Computed values

dysprosium metaborate (DyB3O6) (space group P1) by r²SCAN+rVV10 => G-modulus 35 GPa, Young modulus 89 GPa